Simulation summary

the perovskite phase of BaTiO$_{3}$ ((001) thin film commensurately strained to SrVO$_{3}$, film space group P4mm) was studied in HSE06 on r²SCAN+rVV10 geometries (remark: not checked against measurements), where its theoretical band gap E$_{g}$ equals 3.5 eV.

wurtzite AlN with Lu on 33.3% of the cation sites ((0001) film at -3% biaxial strain, one quasi-random Al32Lu16N48 cell) was studied in HSE06 on r²SCAN+rVV10 geometries (remark: this method missed its lab check), where its theoretical band gap E$_{g}$ (counting any defect levels) equals 4.4 eV.

Within HSE06 on r²SCAN+rVV10 geometries, h-BN-like Al$_{0.75}$Sc$_{0.25}$N with 12.5% In substitution on the cation sublattice, layers constrained to be planar (fully relaxed, single Al$_{30}$Sc$_{12}$In$_{6}$N$_{48}$ SQS) (remark: this method missed its lab check) is found to have a theoretical band gap E$_{g}$ (counting any defect levels) of 3.2 eV.

Within HSE06 on r²SCAN+rVV10 geometries, h-BN-like Al$_{0.75}$Sc$_{0.25}$N with 2.08% Gd substitution on the cation sublattice, layers constrained to be planar (fully relaxed, single Al$_{35}$Sc$_{12}$GdN$_{48}$ SQS) (remark: this method missed its lab check; 4f levels left out) is found to have a theoretical band gap E$_{g}$ (counting any defect levels) of 3.0 eV.

Within PBEsol, AlN in the flat-layer P6_3/mmc-type hexagonal structure (planarity imposed), with Zn on 16.7% and Si on 16.7% of cation sites (fully relaxed, single Al$_{32}$Zn$_{8}$Si$_{8}$N$_{48}$ SQS) (remark: the same calculation in HSE06 missed its lab check) is found to have a theoretical band gap E$_{g}$ (counting any defect levels) of 2.1 eV.

Within HSE06 on r²SCAN+rVV10 geometries, lutetium and tantalum co-doped Hf$_{0.5}$Zr$_{0.5}$O$_{2}$, monoclinic P21/c polymorph, 12.5% and 12.5% of cation sites respectively (fully relaxed, single Hf$_{12}$Zr$_{12}$Lu$_{4}$Ta$_{4}$O$_{64}$ SQS) (remark: not checked against measurements) is found to have a theoretical band gap E$_{g}$ (counting any defect levels) of 5.0 eV.

Within HSE06 on r²SCAN+rVV10 geometries, wurtzite AlN with 33.3% Cr on the cation sublattice (zero pressure, single Al$_{32}$Cr$_{16}$N$_{48}$ SQS realization, uniform (no nucleation or domain walls) switching through the layered hexagonal structure) (remark: a structure has almost no gap, so the k-mesh may be too coarse; an electronic state is unsure) is found to have a theoretical band gap E$_{g}$ (at the transition state) of 1.2 eV.

a 180°-twisted SnS$_{2}$ bilayer with AbC AcB stacking (out-of-plane pressure of 8 GPa, stacking labeled bottom to top, anions in uppercase) was studied in rev-vdW-DF2 with spin-orbit coupling (remark: not checked against measurements), where its theoretical band gap E$_{g}$ equals 1.0 eV.

calcium and molybdenum co-doped HfO$_{2}$, antipolar orthorhombic phase (Pbca), at 6.25% and 6.25% of cation sites, respectively (fully relaxed, single Hf$_{28}$Ca$_{2}$Mo$_{2}$O$_{64}$ SQS) was studied in r2SCAN (remark: not checked against measurements), where its theoretical band gap E$_{g}$ (counting any defect levels) equals 2.1 eV.

parallel bilayer InSe with AbbA BccB stacking (anion sites in capitals, lowest plane first, at a biaxial strain of +1%) was studied in r²SCAN+rVV10 (remark: not checked against measurements), where its theoretical band gap E$_{g}$ equals 1.3 eV.

Within DD-PBE0 on r²SCAN+rVV10 geometries, perovskite SrTiO3 ((001) film at 0% biaxial strain, space group Cc) (remark: not checked against measurements; its symmetry isn't settled) is found to have a theoretical band gap E$_{g}$ of 3.4 eV.

barium-doped HfO$_{2}$, antipolar orthorhombic phase (Pbca), 3.12% of cation sites doped, 1.56% of oxygen sites vacant as compensation (on a (111) polar-phase template at +2% epitaxial strain, in its own energetically favored orientation, one Hf$_{31}$BaO$_{63}$ quasirandom configuration) was studied in HSE06 on r²SCAN+rVV10 geometries (remark: not checked against measurements), where its theoretical band gap E$_{g}$ (counting any defect levels) equals 5.8 eV.

Within PBEsol, Al-doped m-HfO$_{2}$ (P21/c), 6.25 cat% Al, with 1.56% compensating O vacancies (on a (001) polar-phase template at 0% epitaxial strain, in its own energetically favored orientation, one Hf$_{30}$Al$_{2}$O$_{63}$ quasirandom configuration) (remark: not checked against measurements) is found to have a theoretical band gap E$_{g}$ (counting any defect levels) of 4.0 eV.

Within HSE06 on r²SCAN+rVV10 geometries, wurtzite GaN with 4.17% B on the cation sublattice ((0001) film, biaxial strain ε = 0%, one Ga$_{46}$B$_{2}$N$_{48}$ quasirandom cell, lowest-lying unconstrained +P to −P path found, 48 f.u.) is found to have a theoretical band gap E$_{g}$ (at the transition state) of 3.3 eV.

lutetium and tantalum co-doped HfO$_{2}$, antipolar orthorhombic phase (Pbca), at 12.5% and 12.5% of cation sites, respectively (fully relaxed, single Hf$_{24}$Lu$_{4}$Ta$_{4}$O$_{64}$ SQS) was studied in r²SCAN+rVV10 (remark: not checked against measurements), where its theoretical band gap E$_{g}$ (counting any defect levels) equals 3.9 eV.

HfO$_{2}$:Sn (6.25 cat%) in the monoclinic P21/c phase (on a (001) polar-phase template at +2% epitaxial strain, in its own energetically favored orientation, one Hf$_{30}$Sn$_{2}$O$_{64}$ quasirandom configuration) was studied in HSE06 on r²SCAN+rVV10 geometries (remark: not checked against measurements), where its theoretical band gap E$_{g}$ (counting any defect levels) equals 5.4 eV.

Within r2SCAN, ZrO$_{2}$ in the monoclinic P21/c phase, Nb substituting on 6.25% of cation sites and N on 3.12% of anion sites (fully relaxed, single Zr$_{30}$Nb$_{2}$O$_{62}$N$_{2}$ SQS) (remark: not checked against measurements) is found to have a theoretical band gap E$_{g}$ (counting any defect levels) of 3.5 eV.

h-BN-like AlN with 16.7% Lu substitution on the cation sublattice, layers constrained to be planar (wz (0001) in-plane lattice, ε$_{∥}$ = -2%, 1 SQS, Al$_{40}$Lu$_{8}$N$_{48}$) was studied in HSE06 on r²SCAN+rVV10 geometries (remark: this method missed its lab check), where its theoretical band gap E$_{g}$ (counting any defect levels) equals 3.6 eV.

HfO$_{2}$:C (3.12 cat%) in the monoclinic P21/c phase (fully relaxed, single Hf$_{31}$CO$_{64}$ SQS) was studied in r²SCAN+rVV10 (remark: not checked against measurements), where its theoretical band gap E$_{g}$ (counting any defect levels) equals 4.5 eV.

HfO$_{2}$:Ce in the polar orthorhombic phase at 12.5% cation substitution, the dopants filling adjacent (100) cation planes in turn (fully relaxed Hf$_{28}$Ce$_{4}$O$_{64}$ supercell) was studied in HSE06 on r²SCAN+rVV10 geometries (remark: not checked against measurements), where its theoretical band gap E$_{g}$ (counting any defect levels) equals 3.9 eV.

Within HSE06 on r²SCAN+rVV10 geometries, layered hexagonal (held flat) Al0.67Sc0.33N with Si on 6.25% of the cation sites and compensating vacancies on 2.08% of the cation sites (stress-free, one quasi-random Al28Sc16Si3N48 cell) (remark: this method missed its lab check) is found to have a theoretical band gap E$_{g}$ (counting any defect levels) of 2.6 eV.

Within PBEsol, polar Pca2₁ orthorhombic HfO$_{2}$ ((111)-oriented film, +3% biaxial strain) (remark: not checked against measurements) is found to have a theoretical band gap E$_{g}$ of 4.3 eV.

sphalerite-structure GaN:B (25 at.% of cations) (fully relaxed, single Ga$_{36}$B$_{12}$N$_{48}$ SQS) was studied in HSE06 on r²SCAN+rVV10 geometries (remark: this method missed its lab check), where its theoretical band gap E$_{g}$ (counting any defect levels) equals 3.8 eV.

polar orthorhombic (Pca21) HfO2 with Si on 6.25% of the cation sites and uncompensated vacancies on 1.56% of the O sites (stress-free, one quasi-random Hf30Si2O63 cell) was studied in HSE06 (remark: not checked against measurements), where its theoretical band gap E$_{g}$ (counting any defect levels) equals 2.5 eV.

polar orthorhombic (Pca21) Hf0.5Zr0.5O2 with Y on 6.25% of the cation sites and compensating vacancies on 1.56% of the O sites (clamped to the polar phase's (001) plane at -2% biaxial strain, in its own lowest orientation, one quasi-random Hf15Zr15Y2O63 cell) was studied in r2SCAN (remark: not checked against measurements), where its theoretical band gap E$_{g}$ (counting any defect levels) equals 3.9 eV.

an antiparallel two-layer stack with ZrS$_{2}$ below, PtSe$_{2}$ above and atomic planes ordered AbC AcB from the bottom up (site letters run upward, cations lowercase and anions uppercase, layers constrained to equal in-plane lattice constants) was studied in rev-vdW-DF2 (remark: not checked against measurements), where its theoretical band gap E$_{g}$ equals 0.4 eV.

Within HSE06 on r²SCAN+rVV10 geometries, polar orthorhombic (Pca21) Hf0.5Zr0.5O2 with Gd on 6.25% of the cation sites and compensating vacancies on 1.56% of the O sites (stress-free, one quasi-random Hf15Zr15Gd2O63 cell, uniform polarization reversal with oxygen crossing the cation planes, through Pbcm) (remark: 4f levels left out) is found to have a theoretical band gap E$_{g}$ (at the transition state) of 4.9 eV.

Within r2SCAN, Zr-substituted wurtzite AlN (cation-site fraction 6.25%) with compensating cation vacancies (cation-site fraction 2.08%) (film orientation (0001), +1% biaxial strain, Al$_{44}$Zr$_{3}$N$_{48}$ simulation cell, one quasi-random structure) (remark: the same calculation in HSE06 missed its lab check) is found to have a theoretical band gap E$_{g}$ (counting any defect levels) of 2.9 eV.

Within HSE06 on r²SCAN+rVV10 geometries, gadolinium and niobium co-doped ZrO$_{2}$, monoclinic P21/c polymorph, 12.5% and 12.5% of cation sites respectively (fully relaxed, single Zr$_{24}$Gd$_{4}$Nb$_{4}$O$_{64}$ SQS) (remark: not checked against measurements; 4f levels left out) is found to have a theoretical band gap E$_{g}$ (counting any defect levels) of 4.4 eV.

Within LDA, monoclinic (P21/c) HfO2 with uncompensated vacancies on 1.56% of the O sites (clamped to the polar phase's (001) plane at 0% biaxial strain, in its own lowest orientation, Hf32O63 cell) (remark: not checked against measurements) is found to have a theoretical band gap E$_{g}$ (counting any defect levels) of 1.5 eV.

Within PBEsol, magnesium-doped HfO$_{2}$, antipolar orthorhombic phase (Pbca), 3.12% of cation sites doped, 1.56% of oxygen sites vacant as compensation (on a (001) polar-phase template at -3% epitaxial strain, in its own energetically favored orientation, one Hf$_{31}$MgO$_{63}$ quasirandom configuration) (remark: not checked against measurements) is found to have a theoretical band gap E$_{g}$ (counting any defect levels) of 3.9 eV.

Within HSE06 on r²SCAN+rVV10 geometries, monoclinic (P21/c) Hf$_{0.5}$Zr$_{0.5}$O$_{2}$ with La on 6.25% and Sc on 6.25% of cation sites and compensating vacancies on 3.12% of O sites (fully relaxed, single Hf$_{14}$Zr$_{14}$La$_{2}$Sc$_{2}$O$_{62}$ SQS) (remark: not checked against measurements) is found to have a theoretical band gap E$_{g}$ (counting any defect levels) of 5.5 eV.